{"formula": "Y3Au7In2", "sg": "P-3m1", "xc": "DFT (r2SCAN)", "magnetic moment [μB per atom]": 0.0}
{"formula": "CuMgScS₃", "sg": "No. 160", "xc": "r2SCAN+rVV10", "volume [Å³ per atom]": 18}